According to r²SCAN, a neutral gallium-on-bismuth antisite (Ga_Bi) in GaBiO3 (Cm) (cell size N_atoms = 30) has a mean outward relaxation of the nearest neighbours around the defect of -0.179 Å and a largest displacement of a host atom of 0.681 Å.
At the LAK level, Ta3W2Mo (P4/mmm) shows a DOS within ~0.4 eV of E_F of 0.759 states/eV per atom.
According to r²SCAN, CdNaPS4 (I-4) has a direction-averaged hole mass m_h (harmonic mean) of 1.625 m_e.
Experimentally, Ca (Fm-3m) has a work function of 2.76 eV (mean of several measurements). At the optB86b-vdW level, the (0001) surface of hcp Ca (P63/mmc) (12.8 Å film) shows a work function φ of 3.2 eV.
According to HSE06+D3(BJ), W2NbS3Te2Se (Cm) has a DOS within ~0.4 eV of E_F of 0.246 states/eV per atom.
According to PBEsol, the neutral chlorine vacancy (V_Cl) in AgCsBr2Cl (I4/mmm) (cell size N_atoms = 30) (remark: doubtful: the moment doesn't fit the electron count, so bands are partly filled on this k-mesh) has a total spin magnetic moment of the cell of 0.885 μB and a maximum local spin moment of 0.063 μB.
At the HSE12s level, a (10-11)-oriented hexagonal iron germanide surface (t_film = 7.7 Å) shows a net magnetization of 1.4 μB per atom.
According to r²SCAN, the (001) surface of Au12Ge (Im-3) (11.5 Å film) has a surface energy of 0.9 J/m2.
According to SevenNet-l3i5 (machine-learned potential), InAl4AsSb4 (R3m) has an elastic constant C44 of 15.04 GPa, a VRH Poisson's ratio of 0.339, an empirically estimated Vickers hardness of 2.554 GPa, an aggregate compressional wave velocity V_P of 4.004 km s⁻¹, a speed of sound (shear waves, polycrystal) of 1.977 km s⁻¹ and a θ_D from elastic constants of 212.4 K.
At the PBEsol level, substitutional tellurium on the antimony site (Te_Sb) in Y4As3Sb (Cmmm) (1 out of 4) shows a substitution energy of -1.0 eV.
According to HSE06, the (11-20) surface of CsGaBiH (P3m1) (13.6 Å film) has an E_vac − E_VBM of 3.9 eV.
At the PBEsol level, a (001)-cut slab of AgHf (roughly 13 Å in thickness, outermost Hf sites occupied by Ta) shows a work function φ of 4.6 eV.